NiAs-type zirconium monotelluride in P6<sub>3</sub>/mmc by BEEF-vdW → mean density of states in a window of roughly ±0.4 eV centred on E<sub>F</sub> 0.468 states/eV per atom
MgAg3Ga3, (10-11) film, about 13 Å thick (on the ordered crystal's own axes) by WC (remark: doubtful) → mean density of states in a window of roughly ±0.2 eV centred on E<sub>F</sub> 0.266 states/eV per atom
Sn3Ge2Se10 in P-3m1, Pb substituting for Sn (site 2 of 2), 1 in 9 by optB88-vdW (remark: doubtful: it includes the strain energy of another functional's geometry) → energy of substitution 0.91 eV
RuPt<sub>5</sub>(110) surface in P4/mmm, 3.9 Å film by HSE06 hybrid DFT (remark: doubtful) → mean density of states in a window of roughly ±0.2 eV centred on E<sub>F</sub> 0.659 states/eV per atom
Hf<sub>2</sub>PtNiGe<sub>2</sub> in Cm by PBEsol+DMFT → calculated bandgap energy 0.74 eV
InGa<sub>4</sub>ScN<sub>6</sub> in Pmm2 by HSE06 hybrid DFT → calculated bandgap energy 2.46 eV
Ag<sub>2</sub>AlBO<sub>4</sub>(100) surface in I-4, 4.8 Å film by r2SCAN meta-GGA → surface formation energy 1.33 J m-2
tantalum monophosphide in I4<sub>1</sub>md by LAK → calculated HOMO-LUMO energy gap ΔE<sub>HL</sub> 0.000 eV
Ir<sub>3</sub>Zn<sub>2</sub> in R-3m by PET-OMAD-S (machine-learned potential) (remark: without LO-TO splitting) → highest-frequency Γ mode without LO–TO splitting 248 cm-1
CaRhSi(101) surface in P4/nmm, 14.0 Å film by HSE06 hybrid DFT (remark: doubtful: it includes the strain energy of another functional's geometry) → surface formation energy 1.23 J m-2
CsKZnSn in Ama2 by PET-OMAD-S (machine-learned potential) → frequency of the lowest Γ-point optical mode (negative values denote imaginary frequencies) 37.30 cm-1
NbMoSn<sub>2</sub>S<sub>8</sub> in Pmm2, neutral S-site vacancy (V<sub>S</sub>) (next to 1 Nb and 2 Sn), 24-atom cell, from the pure elements by rev-vdW-DF2 (remark: doubtful: it includes the strain energy of another functional's geometry) → formation enthalpy -0.07 eV